DFT results

Task: estimate the DFT (r2SCAN) result for YAu2Sb (I4/mmm).
Answer: resistivity times mean free path along worst axis 15.2 ×10⁻¹⁶ Ω m²

Task: estimate the r2SCAN+rVV10 result for CeSe2I2 (C2/m).
Answer: effective density of valence states at 300 K 4.9e+20 per cm³ and distance to the next valence band 0.15 eV

Task: estimate the r2SCAN+rVV10 result for Tl3AcU2Te6 (C2/m).
Answer: mean Bader charge (Tl) 0.48 e, mean Bader charge (Ac) 1.86 e, mean Bader charge (U) 1.69 e and mean Bader charge (Te) -1.12 e

Task: estimate the r2SCAN+U result for SrLa4Cr5O15 (C2/m).
Answer: density 6.57 g/cm³

Task: estimate the DFT (r2SCAN) result for Sr8Ca2Mg (C2/m).
Answer: elastic constant (C46) -3.8 GPa

Q: What does DFT (r2SCAN) give for MgTi4S8 (R-3m)?
A: The states at the Fermi level is 0.40 per eV per atom.

Q: What does DFT (r2SCAN) give for Fe2HfSn (Fm-3m)?
A: The energy of formation is -0.1 eV per atom.

Task: estimate the DFT (r2SCAN) result for Zr3Sn (Pm-3m).
Answer: mean Bader charge (Zr) 0.57 e and mean Bader charge (Sn) -1.70 e